Simulation summary

With r2SCAN+U, we obtain for tetragonal F10Ni5O2Ti in No. 113 a magnetic moment of 0.0 μB per atom. Calculations on tetragonal Mg2Pt2Zn in No. 139 with r²SCAN yield a ρ of 10.57 g/cm³, a formation energy with respect to competing phases of 140 meV/atom, a cohesive energy of 3.89 eV per atom and a density of states at the Fermi energy of 0.29 per eV per atom. Calculations on tetragonal manganese(III) arsenate in No. 109 with r²SCAN yield a magnetic moment of 0.7 μB per atom. With r2SCAN+U, we obtain for orthorhombic Ba2La2Mn4O11 in No. 65 a ρ of 6.40 g/cm³ and a formation energy with respect to competing phases of -26 meV/atom. With rev-vdW-DF2, we obtain for N3S4Cl in Fmm2 a magnetic moment of 0.0 μB per atom. With r²SCAN, we obtain for full-Heusler AuBiSr2 a magnetic moment of 0.0 μB per atom. Calculations on tetragonal Ni2Ti4Tl in No. 139 with r2SCAN+rVV10 yield a magnetic moment of 0.0 μB per atom. Experiment gives CaMn2O4 (marokite, Pbcm) a density of 4.64 g/cm³ (measured specific gravity). With r2SCAN+U+rVV10, we obtain for tetragonal CaMn2O4 in No. 88 a ρ of 4.43 g/cm³ and a formation energy with respect to competing phases of 71 meV/atom. Calculations on orthorhombic Pt3Rb2S4 in No. 70 with r²SCAN yield a magnetic moment of 0.0 μB per atom. With GGA-PBE, we obtain for cubic AuGd in No. 221 a heat of formation of -0.8 eV per atom. Calculations on rhombohedral Br3CsSi in No. 160 with HSE yield a calculated band gap of 1.9 eV. Calculations on cubic Ni4RuZr in No. 216 with GGA-PBEsol yield a heat of formation of -0.2 eV per atom. With HSE, we obtain for Fe2O(PO4) in C2/c a heat of formation of -2.1 eV per atom. Calculations on CsHg4Cl5 in P4/nmm with r2SCAN+rVV10 yield a heat of formation of -1.0 eV per atom. Calculations on tetragonal BaPdPtSb2 in No. 139 with r²SCAN yield a magnetic moment of 0.0 μB per atom. Calculations on cubic Fe5O8Zn in No. 216 (transition: Curie) with r2SCAN+U fit to orders, Monte Carlo yield a Curie temperature from energy mapping of 173 K. Calculations on orthorhombic Mn3S2Se in No. 71 with HSE yield a magnetic moment of 0.0 μB per atom. Calculations on tetragonal AgCrF6Pd in No. 102 with a study of an altermagnet's splitting in HSE06 (with r2SCAN+U's k-mesh correction) yield an average altermagnetic spin splitting (HSE06) of 0.023 eV. With r²SCAN, we obtain for orthorhombic NiPTa2 in No. 38 a magnetic moment of 0.0 μB per atom. Calculations on tetragonal Li3S4Ta in No. 121 with G0W0 with the Bethe-Salpeter equation (from r2SCAN) yield a lowest direct exciton energy (G0W0+BSE) of 3.60 eV and a calculated excitonic binding energy entering the optical bandgap of 1.26 eV. Calculations on monoclinic Be2N3P in No. 9 with GGA-PBE yield a magnetic moment of 0.0 μB per atom. With r2SCAN+U, we obtain for Ti2RuO6 in P42/mnm a calculated band gap of 0.6 eV. With r²SCAN, we obtain for cubic AlOs2Ta in No. 225 a heat of formation of -0.7 eV per atom. With HSE06+D3, we obtain for trigonal B2EuF2O3 in No. 150 a magnetic moment of 0.9 μB per atom. Calculations on layered LiCoO2 in R-3m with r2SCAN+U+rVV10 yield a calculated minimum direct energy gap of 2.94 eV. With HSE, we obtain for orthorhombic CFLuN2 in No. 47 a heat of formation of -1.7 eV per atom. Calculations on monoclinic FeO7ScSi2 in No. 5 with r2SCAN+U yield a site magnetic moment (max.) of 4.06 Bohr magnetons, a saturation magnetization of 0.00 T and a FM stabilisation energy against the most favourable competing order of -7 meV per magnetic atom. Calculations on orthorhombic RuSiU in No. 62 with r²SCAN yield an atomic volume of 17 Å^3/atom. Calculations on cubic ordered Zr0.5Ti0.5Al2 in No. 216 with r²SCAN yield a heat of formation of -0.5 eV per atom. Calculations on orthorhombic monoamminelithium chloride in No. 36 with r2SCAN+rVV10 yield a magnetic moment of 0.0 μB per atom. Calculations on orthorhombic ordered PbBr0.5Cl1.5 in No. 26 with r²SCAN yield an electronic part of the relative permittivity at the r²SCAN level of 4.80. With r2SCAN+rVV10, we obtain for rhombohedral Ag2PrTe3Tl in No. 160 (remark: 4f levels left out) a calculated band gap of 0.6 eV.